DFT results

When the (N_O + N_O) complex in ferroelectric orthorhombic hafnium oxide (charge state +1, total spin 1/2, O sites with CN = 3 (avg. O–Hf 2.10 Å) and CN = 3 (avg. 2.10 Å), point group ≈ C1) is calculated with DD-PBE0 on HSE06 geometries (remark: the electron may be partly the host's own), the total spin population on the Hf atoms is 0.08 electrons, the total spin population on the N atoms is 0.84 electrons and the total spin population on the O atoms is 0.08 electrons.